Computed values

| Formula | Symmetry | Method | Average distance from Ag to its 5 nearest neighbors [Å] | Average distance from Cu to its 5 nearest neighbors [Å] |
|---|---|---|---|---|
| BaCuAgVS<sub>4</sub> | C2, #5 | r2SCAN | 2.777 | 2.533 |